First-principles data

| compound | system | theory | remark | density of states at the Fermi level in cation plane 1 [per eV per cation] | density of states at the Fermi level in cation plane 2 [per eV per cation] | density of states at the Fermi level in cation plane 3 [per eV per cation] | density of states at the Fermi level in cation plane 4 [per eV per cation] | density of states at the Fermi level in cation plane 5 [per eV per cation] | density of states at the Fermi level in cation plane 6 [per eV per cation] |
|---|---|---|---|---|---|---|---|---|---|
| a shorted capacitor of polar (Pca21) Hf0.5Zr0.5O2 (001) between W(110) electrodes | 8 cation planes thick, ordered alloy, bcc W strained to fit the film, abrupt single-domain model, polarization counted from cubic fluorite, with 1/2 O removed and 1/2 F added for each outermost cation at its top interface, polarized toward the top interface, planes counted from the interface that the polarization points away from | r2SCAN+rVV10 | not checked against measurements | 0.090 | 0.0050 | 0.00027 | 2.1e-05 | 4.8e-05 | 0.00060 |
| a shorted capacitor of polar (Pca21) Hf0.5Zr0.5O2 (111) between Ru(0001) electrodes | 10 cation planes thick, ordered alloy, hcp Ru strained to fit the film, abrupt single-domain model, polarization counted from cubic fluorite, planes counted from the interface that the polarization points away from | r2SCAN+rVV10 | not checked against measurements | 0.091 | 0.0054 | 0.00025 | 1.7e-05 | 9.3e-07 | 8.4e-07 |
| a shorted capacitor of tetragonal (P4mm) BaTiO3 (001) between RuO2-ended SrRuO3(001) electrodes | 25 cation planes thick, ending in BaO, cubic perovskite SrRuO3 strained to fit the film, abrupt single-domain model, planes counted from the interface that the polarization points away from | r2SCAN+rVV10 | not checked against measurements | 0.025 | 0.023 | 0.00090 | 0.00083 | 1.7e-05 | 3.8e-05 |